Q: What does ωB97M-V//r2SCAN+rVV10 give for the reaction Al(CH3)2* + F* + CH4(g) → Al(CH3)3* + HF(g) at a top Al atom (originally bonded to 6 F) on six-coordinate site of α-AlF₃(011̄2) (surface unit cell of 1.92 nm²) (remark: not checked against measurements)?
A: The reaction energy for uptake of the ligand is 2.77 eV.

Q: What does rev-vdW-DF2//r2SCAN+rVV10 give for the reaction GaI* + F* + HI(g) → GaI2* + HF(g) at the added Ga atom (originally bonded to 6 F) on GaF₃(011̄2) with an extra GaF₃ formula unit (surface unit cell of 2.01 nm²) (remark: not checked against measurements)?
A: The reaction energy for uptake of the ligand is -0.46 eV.

Task: estimate the r2SCAN+rVV10 result for the reaction Co* + F* + Sn(acac)2(g) → Co(acac)* + SnF(acac)(g) at a top Co atom (originally bonded to 5 F) on CoF2(110) (1.25 nm² cell) (remark: not checked against measurements).
Answer: reaction energy for uptake of the ligand -0.89 eV

Q: What does HSE06-D3(BJ)//r2SCAN+rVV10 give for the reaction Ca* + F* + C2H6(g) → Ca(C2H5)* + HF(g) at a top Ca atom (originally bonded to 7 F) on (111) facet of CaF₂ (surface unit cell of 1.52 nm²) (remark: not checked against measurements)?
A: The reaction energy for uptake of the ligand is 3.18 eV.

Q: What does ωB97M-V//r2SCAN+rVV10 give for the reaction Hf(C2H5)3* + F* + Zn(C2H5)2(g) → Hf(C2H5)4* + ZnF(C2H5)(g) at a top Hf atom (originally bonded to 6 F) on HfF₄ in the amorphous phase (surface unit cell of 1.39 nm²) (remark: not checked against measurements; one site of one small amorphous model)?
A: The reaction energy for uptake of the ligand is 2.76 eV.

Q: What does HSE06-D3(BJ)//r2SCAN+rVV10 give for the reaction Zr(HCOO)* + F* + HCOOH(g) → Zr(HCOO)2* + HF(g) at the added Zr atom (originally bonded to 6 F) on β-ZrF4(100) with one added ZrF4 unit (1.54 nm² cell) (remark: not checked against measurements)?
A: The reaction energy for uptake of the ligand is -0.41 eV.

Q: What does RPBE//r2SCAN+rVV10 give for the reaction Ni(NMe2)* + F* + HNMe2(g) → Ni(NMe2)2* + HF(g) at a top Ni atom (originally bonded to 5 F) on (110) facet of NiF₂ (surface unit cell of 1.20 nm²) (remark: not checked against measurements; its electronic state is in doubt)?
A: The reaction energy for uptake of the ligand is 1.31 eV.

Task: estimate the ωB97M-V//r2SCAN+rVV10 result for the reaction ZrH2* + F* + H2(g) → ZrH3* + HF(g) at a top Zr atom (originally bonded to 6 F; already out on the surface, 6.4 Å from its lattice site) on F-terminated m-ZrO₂(1̄11) (18.0 F nm⁻²) (rebuilt surface, 1.33 nm² simulation cell) (remark: not checked against measurements; includes a rearrangement of the surface; the surface has many rebuilt forms, and lower ones may exist; the surface is metastable, as it has a lower form).
Answer: reaction energy for uptake of the ligand 1.72 eV

Task: estimate the rev-vdW-DF2//r2SCAN+rVV10 result for the reaction Ti* + CF3COOH(g) → Ti(CF3COO)* + H* (on O) at a top Ti atom (originally bonded to 5 O) on bare anatase TiO₂ (101) slab (surface unit cell of 1.55 nm²) (remark: not checked against measurements).
Answer: reaction energy for uptake of the ligand -1.23 eV

Task: estimate the RPBE//r2SCAN+rVV10 result for the reaction Sn* + THF(g) → Sn(THF)* at a top Sn atom (originally bonded to 5 O and 1 F) on fluorinated rutile SnO₂(110) surface with F coverage of 9.3 nm⁻² (surface unit cell of 1.29 nm²) (remark: not checked against measurements; a state may be metastable; sensitive to the slab's thickness).
Answer: reaction energy for uptake of the ligand 1.96 eV

Task: estimate the RPBE//r2SCAN+rVV10 result for the reaction In(CF3COO)* + F* + CF3COOH(g) → In(CF3COO)2* + HF(g) at a top In atom (originally bonded to 6 F) on InF3(01-12) (1.17 nm² cell) (remark: not checked against measurements; a state may be metastable).
Answer: reaction energy for uptake of the ligand 0.87 eV

Task: estimate the HSE06-D3(BJ)//r2SCAN+rVV10 result for the reaction Zr(OH)2* + F* + H2O(g) → Zr(OH)3* + HF(g) at the added Zr atom (originally bonded to 6 F) on β-ZrF₄(100) slab with one ZrF₄ unit added (surface unit cell of 1.54 nm²) (remark: not checked against measurements).
Answer: reaction energy for uptake of the ligand 0.30 eV

Q: What does RPBE//r2SCAN+rVV10 give for the reaction Y(CF3COO)2* + CF3COOH(g) → Y(CF3COO)3* + H* (on O) at a top Y atom (originally bonded to 5 O) on Y₂O₃ (bixbyite), (111) surface, no adsorbates (surface unit cell of 1.94 nm²) (remark: not checked against measurements; a state may be metastable)?
A: The reaction energy for uptake of the ligand is -0.57 eV.

Q: What does rev-vdW-DF2//r2SCAN+rVV10 give for the reaction Zn* + F* + CF3COOH(g) → Zn(CF3COO)* + HF(g) at a top Zn atom (originally bonded to 5 F) on (110) facet of ZnF₂ (surface unit cell of 1.65 nm²) (remark: not checked against measurements)?
A: The reaction energy for uptake of the ligand is -0.52 eV.

Task: estimate the rev-vdW-DF2//r2SCAN+rVV10 result for the reaction Ga* + Cl* + Hdmae(g) → Ga(dmae)* + HCl(g) (dmae = 2-dimethylaminoethoxide) at a top Ga atom (originally bonded to 3 N and 2 Cl) on GaN(0001) with Cl:Ga(top) = 3:4 (surface unit cell of 1.05 nm²) (remark: not checked against measurements; the polar slab has an unscreened field).
Answer: reaction energy for uptake of the ligand 0.15 eV

Q: What does HSE06-D3(BJ)//r2SCAN+rVV10 give for the reaction Co* + Cl* + HBr(g) → CoBr* + HCl(g) at the added Co atom (originally bonded to 4 Cl) on CoCl₂(101̄4) with an extra CoCl₂ formula unit (surface unit cell of 1.49 nm²) (remark: not checked against measurements)?
A: The reaction energy for uptake of the ligand is -0.17 eV.